First-principles data

With r2SCAN meta-GGA, we obtain for a neutral indium vacancy in AgHg2InSe4 (space group No. 121) (32-atom cell, from the pure elements) a formation energy of 4.00 eV.
Calculations on Al substituting for Sn (site 2 of 3) in La2PdCu3Sn4 (space group C222) (1 in 12) with HSE06 hybrid DFT yield a density of states within about 0.4 eV of the Fermi level of 0.358 states/eV per atom.